| formula | theory | volume [Å³ per atom] |
|---|---|---|
| tetragonal copper manganese arsenide | r²SCAN | 15.1 |